First-principles data

[hybrid DFT (HSE06)] Sr4PbTe4Se (Cm) (remark: doubtful: it includes the strain energy of another functional's geometry): energy of mixing ΔE_mix (reference states: Sr₄PbSe₅ and Sr₄PbTe₅, both in space group I4/m) = 11.52 meV atom⁻¹
[r2SCAN+rVV10] Sr₄PbTe₃Se₂ (Cm) (remark: doubtful: it includes the strain energy of another functional's geometry): energy of mixing ΔE_mix (reference states: Sr₄PbSe₅ and Sr₄PbTe₅, both in space group I4/m) = 19.47 meV atom⁻¹